Simulation summary

Crystal & Space group & System & Functional & Remark & Result \\
\hline
tetragonal VRu3Si2 & No. 123 & neutral Ru-on-Si antisite defect, calculated in a cell of 24 atoms & r2SCAN meta-GGA & doubtful & average outward displacement of the defect's nearest neighbors 0.072 Å; maximum host-atom displacement 0.115 Å \\
AuBiO2 & - & slab model of the (001) surface, thickness t ≈ 12 Å (ordered-cell indices), Sb substitution at the outermost Bi sites & HSE06 hybrid DFT & - & theoretical Eg^dir 2.726 eV \\
NiBiO4 & I41md & (110) surface, 4.7 Å film & HSE06 hybrid DFT & - & valence band maximum below the vacuum level 8.11 eV \\
monoclinic Tl2Sn2S3 & No. 15 & neutral Sn-on-Tl antisite defect, calculated in a cell of 28 atoms & AM05 & - & theoretical widest DOS gap near the Fermi level EF 0.668 eV; theoretical highest occupied to lowest unoccupied eigenvalue gap 0.000 eV \\
monoclinic Bi3Sb2Se & No. 12 & - & HSE06 hybrid DFT & - & V/N 30.4 Å³/atom \\
monoclinic Cd3BPO7 & No. 8 & - & r2SCAN meta-GGA & - & average bond length from Cd to its 4 closest atoms 2.269 Å \\
SrAuAg & Pnma & - & r2SCAN meta-GGA & doubtful & density of states N(E) averaged over approximately EF ± 0.4 eV 0.354 states/eV per atom \\
ScIr2Ga4 & R-3m & Sn substituting for Ga (10-fold site), 1 in 16 & PET-OMAD-S (machine-learned potential) & - & substitution energy 0.53 eV \\